First-principles data

β-Ga2O3 [C2/m], C on O's site next to Ge on Ga's site, charge -1, at a 4-fold site of O and a 4-fold site of Ga, Cs symmetry
functional: DFT (r2SCAN)
bond length C-Ge (at the defect): 1.814 Å
net spin moment: 0 μB